Computed values

Formula & Space group & System & Functional & Result \\
\hline
rhombohedral In$_{5}$P$_{4}$As & R3m & (11$\bar{2}$0) facet, 8.5 Å slab & DFT (PBE) & mean nearest-neighbour (NN) spacing 2.565 Å; slab thickness between the outermost nuclei 7.210 Å; minimum atomic pair distance r$_{min}$ 2.543 Å \\
tetragonal MgHg$_{2}$ & I4/mmm & (110) facet, 11.1 Å slab & DFT (PBE) & mean nearest-neighbour (NN) spacing 2.976 Å; slab thickness between the outermost nuclei 8.732 Å; minimum atomic pair distance r$_{min}$ 2.968 Å \\
TiReSi & P-62m & (10-10) surface, 19.5 Å film & DFT (PBEsol) & mean nearest-neighbour (NN) spacing 2.484 Å; slab thickness between the outermost nuclei 17.78 Å; minimum atomic pair distance r$_{min}$ 2.388 Å \\
InGa3AlP5 & R3m & (11-20) surface, 5.9 Å film & r2SCAN meta-GGA & mean nearest-neighbour (NN) spacing 2.354 Å; slab thickness between the outermost nuclei 4.667 Å; minimum atomic pair distance r$_{min}$ 2.309 Å \\
monoclinic Cs$_{2}$HfS$_{3}$ & P2$_{1}$/m & (010) facet, 5.8 Å slab & DFT (PBEsol) & mean nearest-neighbour (NN) spacing 2.704 Å; slab thickness between the outermost nuclei 6.928 Å; minimum atomic pair distance r$_{min}$ 2.316 Å \\
monoclinic InTl$_{2}$GaSe$_{4}$ & P2/m & (110) facet, 10.2 Å slab & DFT (PBEsol) & mean nearest-neighbour (NN) spacing 2.718 Å; slab thickness between the outermost nuclei 9.351 Å; minimum atomic pair distance r$_{min}$ 2.496 Å \\
orthorhombic indium antimonide (InSb) & Pmmn & (010) facet, 6.0 Å slab & DFT (PBE) & mean nearest-neighbour (NN) spacing 3.109 Å; slab thickness between the outermost nuclei 3.643 Å; minimum atomic pair distance r$_{min}$ 3.109 Å \\
In2BPSb2 & P3m1 & (11-20) surface, 4.2 Å film & DFT (PBE) & mean nearest-neighbour (NN) spacing 2.378 Å; slab thickness between the outermost nuclei 3.165 Å; minimum atomic pair distance r$_{min}$ 2.209 Å \\
antimony (Sb) & - & thin (10$\bar{1}$1)-oriented layer, approximately 11 Å thick, with Bi on the outermost Sb sites & DFT (PBE) & mean nearest-neighbour (NN) spacing 3.005 Å; vertical distance between the top and bottom atoms 9.081 Å \\
orthorhombic PdNiGe$_{2}$ & Pmc2$_{1}$ & (010) facet, 6.0 Å slab & r2SCAN meta-GGA & mean nearest-neighbour (NN) spacing 2.418 Å; slab thickness between the outermost nuclei 4.806 Å; minimum atomic pair distance r$_{min}$ 2.409 Å \\
monoclinic Mg$_{3}$Zn$_{2}$O$_{5}$ & C2/m & (100) facet, 12.9 Å slab & DFT (PBEsol) & mean nearest-neighbour (NN) spacing 2.010 Å; slab thickness between the outermost nuclei 11.85 Å; minimum atomic pair distance r$_{min}$ 1.893 Å \\
Pt3Au & Pm-3m & (111) surface, 11.6 Å film & DFT (PBE) & mean nearest-neighbour (NN) spacing 2.812 Å; slab thickness between the outermost nuclei 9.601 Å; minimum atomic pair distance r$_{min}$ 2.801 Å \\